First-principles data

tetragonal Y2InSn2 (space group No. 127), (100)-oriented surface, film thickness 11.6 Å; HSE06; vacuum work function: 3.35 eV
monoclinic In2Al (space group No. 15); HSE06 (remark: doubtful); density of states within about 0.4 eV of the Fermi energy: 0.366 states/eV per atom
LiFePO4 (space group Cmcm), Cr substituting for Fe, 1 in 4; WC (remark: doubtful: the moment doesn't fit the electron count, so bands are partly filled on this k-mesh); total spin magnetic moment of the cell: 15.66 Bohr magnetons; largest on-site spin moment: 3.607 Bohr magnetons
ZrTa2Nb3 (space group P4/mmm), (110) surface, 9.3 Å film; TM (remark: doubtful: it includes the strain energy of another functional's geometry); surface formation energy: 2.39 J/m2
PtPd2Ag6 (space group C2/m), Au substituting for Ag (next to 8 Ag, 1 Pd and 3 Pt), 8.33% Au; PBEsol; density of states within about 0.4 eV of the Fermi energy: 0.349 states/eV per atom
VW (space group P4/nmm), (101) surface, 8.2 Å film; LDA; vacuum work function: 4.46 eV
tetragonal Ti4Ru5Ge (space group No. 123), (101)-oriented surface, film thickness 11.9 Å; r2SCAN; surface formation energy: 2.93 J/m2
trigonal LaPbSbO6 (space group No. 149); r2SCAN+rVV10 (remark: doubtful: it includes the strain energy of another functional's geometry); E_f: -2.09 eV atom⁻¹
α-sodium metathioantimonite, (001)-oriented surface, film thickness 8.5 Å; HSE06; E_vac − E_CBM: 3.68 eV
BaSrCuGe (space group R3m), (11-20) surface, 10.8 Å film; optB88-vdW; vacuum work function: 2.85 eV
trigonal TeP2O6F2 (space group No. 147), neutral O_{i}, 33-atom supercell; DD-PBE0; theoretical largest gap near EF: 6.522 eV; theoretical E_LUMO − E_HOMO: 6.522 eV
hexagonal Zr5Ge3N (space group No. 193), B_{N}, substitution level 1/4; r2SCAN+SOC (remark: doubtful: it includes the strain energy of another functional's geometry); substitution energy E_sub: 2.80 eV
hexagonal Pt3In (space group No. 194), (0001)-oriented surface, film thickness 6.9 Å; LDA (remark: doubtful: it includes the strain energy of another functional's geometry); surface formation energy: 1.74 J/m2
YNiO3 (space group Pnma), (001) surface, 7.7 Å film; r2SCAN; net magnetization: 0.20 Bohr magnetons per atom
tetragonal ZrVGe (space group No. 139), (001)-oriented surface, film thickness 7.2 Å; vdW-DF-C09 (remark: doubtful: it includes the strain energy of another functional's geometry); surface formation energy: 2.08 J/m2
monoclinic KNaZnSe2 (space group No. 15), (001)-oriented surface, film thickness 5.4 Å; r2SCAN+D3(BJ); ionisation energy: 4.77 eV